Computed values

r²SCAN predicts that Al1 Ru1 (Pm-3m) (under [100] uniaxial compressive stress) (remark: the structure may change to another form before the highest stress; past the first instability in r2SCAN) has a (V − V_0)/V_0 at 30% strain in compression of -0.1 %.
r²SCAN predicts that Ta (Im-3m) (in shear on (110) along [1-10], other stresses relaxed) has a volumetric strain at a shear strain of 11.2% of 0.4 %, a volumetric strain at a shear strain of 11.8% of 0.4 % and a volumetric strain at a shear strain of 14% of 0.6 %.
r²SCAN gives Ru (P63/mmc) (in tension along [10-10], other stresses relaxed) a volumetric strain at a tensile strain of 1% of 0.5 %, a volumetric strain at a tensile strain of 2.5% of 1.4 %, a volumetric strain at a tensile strain of 5% of 2.8 %, a volumetric strain at a tensile strain of 7.5% of 4.2 %, a volumetric strain at a tensile strain of 10% of 5.6 % and a volumetric strain at a tensile strain of 12.5% of 7.0 %.
r²SCAN gives Mo (Im-3m) (sheared along [11-1] on (112), cell otherwise free to relax) a volumetric strain at a shear strain of 21% of 1.8 % and a volumetric strain at a shear strain of 24.5% of 2.3 %.
r²SCAN gives an ordered alloy formed by replacing 1 out of every 8 Si atoms with Sn in Si (Fd-3m) (neutral Si7Sn supercell, space group P-43m, uniaxial tension along [111], all other stress components relaxed) a volumetric strain at a tensile strain of 1% of 0.6 %, a volumetric strain at a tensile strain of 2.5% of 1.7 %, a volumetric strain at a tensile strain of 5% of 3.4 %, a volumetric strain at a tensile strain of 7.5% of 5.2 %, a volumetric strain at a tensile strain of 10% of 7.1 % and a volumetric strain at a tensile strain of 12.5% of 9.1 %.
r²SCAN predicts that Mo1 Si2 (I4/mmm) (C11b-type, uniaxial deformation normal to the (100) plane, zero transverse strain) (remark: past the first instability in r2SCAN) has a volumetric strain at a tensile strain of 18% of 18.0 %, a volumetric strain at a tensile strain of 21% of 21.0 % and a volumetric strain at a tensile strain of 24% of 24.0 %.
r²SCAN gives Si3N4 (P63/m) (β-Si3N4-type structure, in shear on (0001) along [-12-10], other stresses relaxed) a volumetric strain at a shear strain of 21% of -1.7 %, a volumetric strain at a shear strain of 24.5% of -2.3 %, a volumetric strain at a shear strain of 28% of -3.0 % and a volumetric strain at a shear strain of 28.9% of -3.3 %.
r²SCAN gives Ge (Fd-3m) ((110) biaxial tension, equal in-plane strains, zero out-of-plane normal stress) a relative volume change at 0.8% biaxial strain of 1.3 %, a relative volume change at 2% biaxial strain of 3.3 %, a relative volume change at 4% biaxial strain of 6.7 %, a relative volume change at 6% biaxial strain of 10.3 %, a relative volume change at 8% biaxial strain of 14.0 % and a relative volume change at 10% biaxial strain of 17.7 %.
r²SCAN predicts that O2 Si1 (P3121) (α-quartz phase, under uniaxial compressive stress along [10-10]) has a (V − V_0)/V_0 at 12% strain in compression of -9.2 %, a (V − V_0)/V_0 at 14% strain in compression of -10.6 %, a (V − V_0)/V_0 at 16% strain in compression of -11.9 %, a (V − V_0)/V_0 at 18% strain in compression of -13.2 %, a (V − V_0)/V_0 at 20% strain in compression of -14.2 % and a (V − V_0)/V_0 at 22% strain in compression of -14.6 %.
r²SCAN gives NiAl (Pm-3m) (in uniaxial strain normal to (111), lateral lattice held) a volumetric strain at a tensile strain of 1.2% of 1.2 %, a volumetric strain at a tensile strain of 3% of 3.0 %, a volumetric strain at a tensile strain of 6% of 6.0 %, a volumetric strain at a tensile strain of 9% of 9.0 % and a volumetric strain at a tensile strain of 12% of 12.0 %.
r²SCAN predicts that an ordered alloy formed by replacing 1 out of every 2 Al atoms with Y in Al1 N1 (P63mc) (WZ, AlYN2 cell, P3m1, net charge 0, full Y (0001) planes, pure shear on the (10-10)[-12-10] slip system, other σ_ij relaxed) has a volumetric strain at a shear strain of 1.4% of 0.0 %, a volumetric strain at a shear strain of 3.5% of 0.0 %, a volumetric strain at a shear strain of 7% of 0.0 %, a volumetric strain at a shear strain of 10.5% of -0.1 %, a volumetric strain at a shear strain of 12.2% of -0.1 % and a volumetric strain at a shear strain of 14% of -0.2 %.
r²SCAN predicts that Rh (Fm-3m) (tensile axis ∥ [210], all other σ_ij = 0) has a volumetric strain at a tensile strain of 11.2% of 4.4 % and a volumetric strain at a tensile strain of 12.5% of 4.6 %.
r²SCAN gives NiSi (Pnma) (MnP-type structure, axes b < a < c, in biaxial tension in (100), equal strains in the plane, free along its normal) a relative volume change at 7% biaxial strain of 7.8 %, a relative volume change at 7.2% biaxial strain of 8.0 %, a relative volume change at 7.5% biaxial strain of 7.9 % and a relative volume change at 8% biaxial strain of 8.3 %.
r²SCAN gives C1 W1 (P-6m2) (WC-type crystal, [10-10] tensile test, cell otherwise free to relax) a volumetric strain at a tensile strain of 1% of 0.6 %, a volumetric strain at a tensile strain of 2.5% of 1.5 %, a volumetric strain at a tensile strain of 5% of 3.1 %, a volumetric strain at a tensile strain of 7.5% of 4.7 %, a volumetric strain at a tensile strain of 10% of 6.5 % and a volumetric strain at a tensile strain of 12.5% of 8.3 %.
r²SCAN predicts that Si2 W1 (I4/mmm) (C11b-type structure, compressive loading in the [100] direction, uniaxial stress state) has a (V − V_0)/V_0 at 0.8% strain in compression of -0.5 %, a (V − V_0)/V_0 at 2% strain in compression of -1.3 %, a (V − V_0)/V_0 at 4% strain in compression of -2.5 %, a (V − V_0)/V_0 at 6% strain in compression of -3.6 %, a (V − V_0)/V_0 at 8% strain in compression of -4.6 % and a (V − V_0)/V_0 at 10% strain in compression of -5.5 %.
r²SCAN gives Pd (Fm-3m) (tensile axis ∥ [110], all other σ_ij = 0) (remark: a lower, probably false magnetic state was set aside; run without spin, though a magnetic state lies lower at the highest stress) a volumetric strain at a tensile strain of 8.1% of 1.1 %, a volumetric strain at a tensile strain of 8.8% of 1.2 %, a volumetric strain at a tensile strain of 9.4% of 1.2 %, a volumetric strain at a tensile strain of 10% of 1.3 %, a volumetric strain at a tensile strain of 10.6% of 1.3 % and a volumetric strain at a tensile strain of 11.2% of 1.4 %.